Compound & System & Functional & Remark & O K-edge XAS peak cross-section (1st of 2 peaks) [Mb] & O K-edge XAS intensity at the top of peak 2 of 2 (as a cross section) [Mb] \\
\hline
reduced-density amorphous InGaZnO$_{4}$ (ρ = 5.24 g cm⁻³) & O atom (neighbours Zn at 1.96 Å (which has 4 O), Zn at 2.08 Å (4 O), Zn at 2.11 Å (4 O), In at 2.14 Å (5 O)), sample 4, generated by quenching, no defect introduced, smeared by 1 eV, energy axis anchored to the peak position measured for ZnO & LAK with a full core hole on r²SCAN geometries & not checked against measurements; a learned potential made the glass & 1.11 & 0.38 \\